Calculated properties

At the LAK on r2SCAN geometries level, an O atom (neighbours Ga at 1.83 Å (which has 5 O), Zn at 1.92 Å (4 O), In at 2.08 Å (3 O); 4.94 Å from the defect) at an O vacancy holding one H (charge 0; as H on metal; the missing O was bonded to 2 Ga and 1 Zn; nearest metals Zn at 1.8 Å, Ga at 2.0 Å, Ga at 2.8 Å, Ga at 3.7 Å and Ga at 4.0 Å) in amorphous InGaZnO4 of low density (5.24 g/cm³) (remark: not checked against measurements; a learned potential made the glass; this form is never the stable one in HSE06) shows a ¹⁷O a_iso of -72.0 MHz, a smallest-magnitude principal component of the oxygen-17 hyperfine interaction of -60.0 MHz, an oxygen-17 principal hyperfine parameter A of intermediate magnitude of -61.0 MHz and a largest-magnitude principal value of the ¹⁷O hyperfine tensor of -96.0 MHz.

At the LAK on r2SCAN geometries level, an O atom (neighbours Ga at 1.91 Å (which has 4 O), Ga at 1.94 Å (4 O), Zn at 2.03 Å (4 O), Zn at 2.19 Å (3 O); 3.31 Å from the defect) at an O vacancy holding one H (charge 0; as H on metal; the missing O was bonded to 1 Ga and 3 Zn; nearest metals Zn at 1.7 Å, Zn at 2.0 Å, Ga at 2.2 Å, Zn at 2.7 Å and Zn at 3.0 Å) in amorphous Ga-Zn oxide (Ga:Zn = 1:1) (remark: not checked against measurements; a learned potential made the glass; it may ionize in a larger cell; this form is never the stable one in HSE06) shows a ¹⁷O a_iso of -60.2 MHz, a smallest-magnitude principal component of the oxygen-17 hyperfine interaction of -53.1 MHz, an oxygen-17 principal hyperfine parameter A of intermediate magnitude of -53.3 MHz and a largest-magnitude principal value of the ¹⁷O hyperfine tensor of -74.3 MHz.